DFT results

In2AlAs3 (I4/mmm) | TM | density of states within about 0.2 eV of the Fermi energy: 0.492 states/eV per atom
VMnIrRh (Pmmm) | N12 (remark: doubtful) | calculated energy band gap: 0.00 eV
In3GaTe4, sheet, +0.75% uniaxial strain along a shortest lattice vector | GGA-PBEsol (remark: doubtful) | electron affinity (EA): 4.09 eV
PtCo3 (Imm2) | DFT-LDA | net magnetization: 1.31 Bohr magnetons per atom
BeMg6Te7 (R3) | GGA-PBEsol | CBM effective mass: 0.16 m_0
C6H9N3S2 (P21) | rVV10 | lattice parameter a: 6.061 Å | unit-cell parameter b: 7.406 Å | c-axis length: 10.30 Å | ρ_calc: 1.346 g/cc | ⟨dNN⟩: 1.186 Å | lattice parameter β (conventional cell): 92.09 deg
MgPtGa (I4mm) | MS0 | formation energy: -0.68 eV atom⁻¹
AgCuAuSn (Pmmm) | PET-OMat-S (machine-learned potential) | formation energy: 0.01 eV atom⁻¹